{"compound": "Ag2InGaTe4", "space_group": "I-42m", "method": "r²SCAN", "lattice constant a [Å]": 6.286, "lattice constant c [Å]": 13.09}
{"compound": "infinite-layer CaCuO₂", "system": "Cd-on-Cu substitution, 1-in-8 replacement", "method": "MS-PBEl", "density of states within about 0.4 eV of the Fermi level [states/eV per atom]": 0.154}
{"compound": "TaIrAl", "space_group": "P-62m", "system": "(10-10) surface, 19.3 Å film", "method": "GGA-PBEsol", "density of states within about 0.2 eV of the Fermi level [states/eV per atom]": 0.567}
{"compound": "FeRu2Co5Ni2", "space_group": "Cm", "method": "MACE-MPA-0 (machine-learned potential)", "formation energy [eV per atom]": 0.1}
{"compound": "tetragonal BaAg₂BiP", "space_group": "P4/nmm", "system": "Mg-on-Ag substitution (4-fold site), 1-in-16 replacement", "method": "PET-OMAD-S (machine-learned potential)", "substitution energy [eV]": -1.1}
{"compound": "stannite-type Cu₂ZnGeSe₄", "system": "Co-on-Ge substitution, 1-in-4 replacement", "method": "GAM", "remark": "doubtful: the moment doesn't fit the electron count, so bands are partly filled on this k-mesh", "calculated gap between filled and empty levels [eV]": 0.000}
{"compound": "tetragonal SrIr₂Ge₂", "space_group": "I4/mmm", "method": "r²SCAN-L", "density of states within about 0.4 eV of the Fermi level [states/eV per atom]": 0.276}
{"compound": "Pd8GaTe2", "space_group": "P-1", "system": "(100) surface, 8.1 Å film", "method": "PET-OMAD-S (machine-learned potential)", "remark": "doubtful: the cells may differ in a second way, such as a distortion that only some of them made, so their differences needn't come from the stated change", "surface energy [J/m²]": 1.1}
{"compound": "monoclinic Rh₂CoSe₆", "space_group": "C2/m", "method": "MACE-MPA-0 (machine-learned potential)", "remark": "without LO-TO splitting", "highest zone-center phonon frequency [cm⁻¹]": 215}
{"compound": "NdRhSi3", "space_group": "I4mm", "method": "TASK", "remark": "doubtful: the cells may be in different spin or electronic states, so their differences needn't come from the stated change", "density of states within about 0.4 eV of the Fermi level [states/eV per atom]": 0.915, "spin polarisation near the Fermi level [%]": 71.95, "largest spin moment on one atom [μB]": 3.093}
{"compound": "monoclinic HfS₃", "space_group": "P2₁/m", "system": "La-on-Hf substitution, 1-in-8 replacement", "method": "r²SCAN+D3(BJ)-ATM", "calculated widest gap near the Fermi level [eV]": 1.326, "calculated gap between filled and empty levels [eV]": 0.092, "experiment": "undoped HfS3 (ZrSe3 type, P21/m): optical gap 2.8 eV (optical absorption)"}
{"compound": "monoclinic AuInSn", "space_group": "Cm", "system": "neutral Au monovacancy (site 1 of 4), periodic cell with 36 atoms", "method": "optB88-vdW", "density of states within about 0.4 eV of the Fermi level [states/eV per atom]": 0.406}
{"compound": "tetragonal NbCu₂Zn₃ (110)", "space_group": "P4/mmm", "system": "t_film = 4.0 Å", "method": "r²SCAN", "mean distance to the nearest neighbour [Å]": 2.529, "distance between the film's outermost nuclei [Å]": 2.151, "shortest distance between two atoms [Å]": 2.481}
{"compound": "tetragonal LaNi₂BiAs", "space_group": "P4/nmm", "method": "HSE", "remark": "doubtful", "density of states within about 0.2 eV of the Fermi level [states/eV per atom]": 0.338}
{"compound": "tetragonal SrPtGe₃ (100)", "space_group": "I4mm", "system": "t_film = 9.0 Å", "method": "r²SCAN+rVV10", "remark": "doubtful: it includes the strain energy of another functional's geometry", "surface energy [J/m²]": 1.0}
{"compound": "hexagonal TaB₂ (101̄1)", "system": "t_film = 4.1 Å", "method": "HISS", "work function [eV]": 4.8, "experiment": "TaB2 (P6/mmm): work function 4.09 eV (298 K)"}
{"compound": "hexagonal CaPd₄Ga₆", "space_group": "P6̄m2", "system": "Ni-on-Pd substitution (9-fold site), 1-in-12 replacement", "method": "HSE", "density of states within about 0.4 eV of the Fermi level [states/eV per atom]": 0.293}
{"compound": "monoclinic BeCdZn₂S₄", "space_group": "Cm", "system": "neutral S monovacancy (site 6 of 8), periodic cell with 32 atoms", "method": "DD-r²SCANH", "calculated widest gap near the Fermi level [eV]": 2.712, "calculated gap between filled and empty levels [eV]": 2.712}
{"compound": "hexagonal Hf₃Zr₃CoIn₂", "space_group": "P6̄2m", "method": "BEEF-vdW", "formation energy [eV per atom]": -0.2}
{"compound": "tetragonal ZrPd₇As₂ (100)", "space_group": "I4/mmm", "system": "t_film = 4.0 Å", "method": "GGA-PBEsol", "remark": "doubtful", "density of states within about 0.2 eV of the Fermi level [states/eV per atom]": 0.504}
{"compound": "monoclinic Sn₄Si₉C", "space_group": "Cm", "method": "GGA-PBEsol", "shear modulus (Hill average) [GPa]": 41.46, "Young's modulus (Hill average) [GPa]": 104.5, "highest zone-centre vibration of the computed cell [cm⁻¹]": 679.2, "Poisson's ratio (Hill average)": 0.260, "longitudinal speed of sound in a polycrystal [km/s]": 5.583, "transverse speed of sound in a polycrystal [km/s]": 3.178}
{"compound": "orthorhombic Ta₂Nb₆AsP₇", "space_group": "Amm2", "method": "r²SCAN", "remark": "doubtful: the k-mesh, or the interpolation on it, may be too coarse", "lattice constant c [Å]": 23.04}
{"compound": "tetragonal KHBr₂ (100)", "space_group": "I4/mcm", "system": "t_film = 7.3 Å", "method": "SCAN", "electron affinity [eV]": 1.8}
{"compound": "monoclinic CuAuF₅", "space_group": "C2/c", "method": "r²SCAN", "largest spin moment on one atom [μB]": 0.771}